First-principles data

When cesium tetrafluoroarsenite (CsAsF4) (space group P21, #4) is calculated with a learned potential, harmonic, on a structure that the potential relaxed and DFT didn't, the lowest optical phonon at Γ (negative if imaginary) by a learned potential is 21 cm⁻¹, the highest phonon at Γ without the LO shift by a learned potential is 658 cm⁻¹, the lowest phonon among the waves that double the cell (negative if imaginary) by a learned potential is -19 cm⁻¹, the most imaginary phonon (negative, or 0 if there is none) by a learned potential is -19 cm⁻¹ and the top of the phonon spectrum by a learned potential is 679 cm⁻¹.
We ran r²SCAN on Bi2GeTe4 (space group R-3m) and found that its electronic permittivity is 25.65.
When La3NiPt4 (space group P-6, #174) is calculated with r²SCAN, the density is 11.96 g/cm³, the energy above competing phases is 59 meV/atom, the cohesive energy is 5.92 eV/atom and the states at Fermi level is 0.44 per eV per atom.
We ran HSE06+D3 on Cu2WSe4 (space group I-42m) and found that its theoretical band gap is 1.85 eV.
When TiSnO3 (space group P-31m) is calculated with r2SCAN with independent particles and HSE06's gap, the electronic permittivity by independent particles is 3.67, the Abbe number is 14.1, the spread of the onset of absorption between polarisations is 0.28 eV, the limiting solar efficiency of a film 500 nm thick is 0.9 % and the absorption coefficient at 589 nm is 0.00 per μm.
When TeCl3F3 (space group R3m, #160) is calculated with r2SCAN+D4, the formation energy is -1.39 eV/atom.
When LiMgIn4 (space group P4/mmm, #123) is calculated with r²SCAN, the density is 5.95 g/cm³, the energy above competing phases is 15 meV/atom, the cohesive energy is 2.32 eV/atom and the states at Fermi level is 0.35 per eV per atom.
We ran r²SCAN on LiPtBi (space group F-43m, #216) (wavelength: 450, thickness: 10) and found that its least plasma energy over polarisations is 6.49 eV, its reflectance at 450 nm is 33 %, its plasmonic quality −ε1/ε2 at 450 nm is 0.04, its lightness L* is 84, its redness a* is 2 and its yellowness b* is 30.
We ran GGA-PBEsol on LiLaBi2 (space group P4/nmm) and found that its resistivity at 300 K is 28.3 μΩ cm.
When lithium hydride (LiH) (space group P-6m2, #187) is calculated with HSE, the theoretical least direct gap is 5.86 eV.
We ran HSE on alpha-tin(II) selenide (space group Pnma, #62) and found that its theoretical band gap is 0.88 eV. In the lab, SnSe (Pnma) shows a band gap of 0.9 eV (approximate).
We ran r²SCAN on Ca4MgSi2N6 (space group Fddd, #70) and found that its volume is 13.5 Å³/atom.
When α-arsenic(III) telluride (space group C2/m, #12) is calculated with r²SCAN, the hole mass in the heaviest direction is 1.37 mₑ, the holes' distance to the next band at their edge is 0.42 eV, the electrons' least distance to the next band, among the states near their edge is 0.15 eV, the holes' least distance to the next band, among the states near their edge is 0.14 eV and the complexity factor of the electrons in r2SCAN is 5.0. Experiment gives it a hole mass of 0.5 m_e.
We ran r²SCAN on SrAu2 (space group Imma, #74) and found that its width of the hyperbolic range of photon energy is 0.00 eV, its chroma C* is 7, its lightness L* is 75, its redness a* is -7, its yellowness b* is 1 and its least plasma energy over polarisations is 3.92 eV.
When Y2MgZn2 (space group I4/mmm, #139) is calculated with r²SCAN, the formation energy is -0.16 eV/atom.
We ran GGA-PBEsol on BaSi8 (space group P-3m1, #164) and found that its mean linear thermal expansion at 300 K in the full quasi-harmonic approximation by PBEsol is 5.9 10⁻⁶/K and its share of the other modes' expansion at 300 K that stiffening modes cancel, by PBEsol is 7 %.
We ran r2SCAN, of the electrons alone, at long wavelengths on CsScSe2 (space group R-3m, #166) and found that its birefringence is 0.276 and its refractive index is 2.439.
When ScTi3Be2Si4 (space group Cm, #8) is calculated with r²SCAN, the density is 3.81 g/cm³, the cohesive energy is 5.06 eV/atom and the states at Fermi level is 0.383 per eV per atom.
When Cd3(BO3)As (space group P63/mmc, #194) is calculated with r²SCAN, the density is 6.46 g/cm³, the energy above competing phases is 121 meV/atom, the cohesive energy is 3.86 eV/atom and the states at Fermi level is 0.02 per eV per atom.
We ran r²SCAN on NaHf3P4 (space group R-3m) and found that its volume is 19.9 Å³/atom.
We ran PBEsol with the coupling to phonons on AgAu2 (space group I4/mmm, #139) and found that its Sommerfeld coefficient γ is 2.26 mJ/(mol K²).
We ran r²SCAN on metacinnabar (mercuric sulfide) and found that its density is 7.43 g/cm³, its energy above competing phases is 32 meV/atom, its cohesive energy is 1.90 eV/atom and its states at Fermi level is 0.00 per eV per atom. When HgS (F-43m) is measured, the density is 7.7 g/cm³ (black, cubic, 298 K) and the cohesive energy is 95 kcal/mol (four-coordinate structure).
We ran r2SCAN+rVV10 on Cs2CaF4 (space group I4/mmm, #139) and found that its static dielectric constant is 7.8.
We ran r²SCAN on Zr2CoRu (space group Fm-3m, #225) and found that its magnetic moment is 0.27 μB/atom.
When LiRu2As (space group Fm-3m) is calculated with r²SCAN, the width of the clear window above the lowest plasmon is 0.00 eV, the width of the hyperbolic range of photon energy is 0.00 eV, the chroma C* is 19, the lightness L* is 66, the redness a* is -4 and the yellowness b* is -18.
We ran GGA-PBE on PdAgBi4 (space group P4/mmm, #123) and found that its formation energy is -0.05 eV/atom.
We ran derived from r2SCAN and from harmonic phonons (PBEsol) on T′-Eu2CuO4 and found that its harmonic heat capacity per volume at 298 K by PBEsol is 2.74 MJ/(m³·K).
We ran r²SCAN on KAlTe2 (space group C2/c, #15) and found that its formation energy is -0.97 eV/atom.
When LuHBr (space group P4/nmm, #129) is calculated with r2SCAN+rVV10, the formation energy is -1.10 eV/atom.
We ran r²SCAN on tellurium pentoxide (Te2O5) (space group P21, #4) and found that its electronic permittivity by r2SCAN is 4.27.
When BaAg2SnTe4 (space group I222) is calculated with r2SCAN+rVV10, the magnetic moment is 0.00 μB/atom.
When Pd4As (space group P-421c) is calculated with r²SCAN, the density is 10.74 g/cm³, the energy above competing phases is 11 meV/atom, the cohesive energy is 4.15 eV/atom and the states at Fermi level is 0.51 per eV per atom.